DFT results

GGA-PBE predicts that CeRuAg$_{2}$ (space group P4/nmm, tetragonal) has a net magnetic moment μ of 0.00 μB per atom.

r²SCAN predicts that ScHfWReC$_{4}$ (space group P3m1, trigonal) has a net magnetic moment μ of 0.00 μB per atom.

r²SCAN gives BaRuO$_{2}$N (space group Imma, orthorhombic) a net magnetic moment μ of 0.00 μB per atom.

r²SCAN+rVV10 gives SrCd$_{2}$TeO$_{6}$ (space group P2$_{1}$, monoclinic) a net magnetic moment μ of 0.00 μB per atom.

r²SCAN predicts that BiMoF$_{6}$ (space group Fm$\bar{3}$m, cubic) has a net magnetic moment μ of 0.38 μB per atom.

r²SCAN+U predicts that Mn7O12 (space group C2/m) has a net magnetic moment μ of 0.00 μB per atom.

r²SCAN predicts that Rh2HfIn (space group Fm-3m) has a net magnetic moment μ of 0.12 μB per atom.

r²SCAN+U+rVV10 predicts that V$_{2}$O$_{3}$F (space group Cc, monoclinic) has a net magnetic moment μ of 0.50 μB per atom.

r²SCAN predicts that MoSI (space group P2$_{1}$/m, monoclinic) has a net magnetic moment μ of 0.00 μB per atom.

r²SCAN gives UNi$_{2}$Si$_{2}$ (space group P4/nmm, tetragonal) a net magnetic moment μ of 0.00 μB per atom.

rev-vdW-DF2 gives LiB$_{3}$O$_{4}$F$_{2}$ (space group P$\bar{4}$, tetragonal) a net magnetic moment μ of 0.00 μB per atom.

r²SCAN gives MnGe$_{4}$Te$_{5}$ (space group P3m1, trigonal) a net magnetic moment μ of 0.00 μB per atom.